Q: What does r²SCAN give for RhSnPb (Cmce) (1 + 1 superlattice)?
A: The D(E) averaged from about 0.4 eV below to about 0.4 eV above E_F is 0.432 states/eV per atom.

Q: What does GGA-PBEsol give for TaNbCo (P4/mbm) (1 + 1 superlattice)?
A: The D(E) averaged from about 0.4 eV below to about 0.4 eV above E_F is 0.951 states/eV per atom, the arithmetic mean of the Voigt and Reuss shear moduli is 76.48 GPa, the Young's modulus (Voigt–Reuss–Hill average) is 206.3 GPa, the Poisson's ratio (Hill) is 0.349, the longitudinal sound velocity v_l (polycrystalline) is 5.188 km s⁻¹ and the shear sound speed (polycrystalline) is 2.501 km s⁻¹.

Q: What does GGA-PBEsol give for Pt2Mg3Ag3 (R-3m) (2 + 2 superlattice) (remark: doubtful)?
A: The D(E) averaged from about 0.4 eV below to about 0.4 eV above E_F is 0.330 states/eV per atom.

Task: estimate the GGA-PBEsol result for Ta8MnFeP2 (P4/m) (2 + 2 superlattice).
Answer: D(E) averaged from about 0.4 eV below to about 0.4 eV above E_F 0.885 states/eV per atom, spin polarization P close to the Fermi level -3.05 % and maximum spin magnetic moment on a single atom 0.585 μ_B